Sc$_8$Ge$_3$SbTe$_4$ [R$\bar{3}$m] by DFT (r2SCAN) -> states at the Fermi level per eV per atom of its element (Sc 3d) 0.33, states at the Fermi level per eV per atom of its element (Ge 4s) 0.001, states at the Fermi level per eV per atom of its element (Ge 4p) 0.060, states at the Fermi level per eV per atom of its element (Sb 5s) 0.001, states at the Fermi level per eV per atom of its element (Sb 5p) 0.048, states at the Fermi level per eV per atom of its element (Te 5s) 0.001
CsCr$_2$ThO$_8$ [P$\bar{1}$] by r2SCAN+U shifted to the HSE06 gap -> calculated onset above band gap 0.16 eV, onset of direct absorption at 10 per μm 2.23 eV, direct absorption at 589 nm 0.49 per μm, efficiency of an ideal solar cell 0.5 μm thick by direct absorption 12.3 %